Crystal; System; Functional; Remark; Adsorption energy of the reactant before it reacts (negative values mean binding) [eV]; Reaction energy from separated reactants to separated products [eV]; ΔE_rxn from the separated reactants to the adsorbed products, prior to desorption [eV]; Desorption energy of the gaseous product [eV]
hydroxylated (101) surface of α-cristobalite SiO2, 4.9 OH nm⁻², all single silanols; reaction Co(CO)3(NO) → Co(CO)2(NO)* + CO (neutral ligand's displacement), 1.63 nm² surface cell; r2SCAN+rVV10; not checked against measurements; -0.51; 0.86; 0.67; 0.19